Computed values

NbSi2-on-NbSi2(10-12) thermal ALD (Si-terminated starting surface, NbI5 pulse, then SiCl4 pulse, then H2 pulse), doses: 10 Pa for 2 s then 100 Pa for 10 s then 100 Pa for 10 s, with 5 s purges / a mean-field microkinetic model on r2SCAN+rVV10//rev-vdW-DF2 (worse than guessing on published processes) (remark: this model missed its lab check; some by-products' volatility is assumed; saturation is unsure, as dense layers rebuild the surface; etching; that may be false, as this functional puts deposition too far uphill) / net Nb gain per ALD cycle at a substrate temperature of 200 °C: -0.96 atoms/nm² / net Si gain per ALD cycle at a substrate temperature of 200 °C: -1.9 atoms/nm²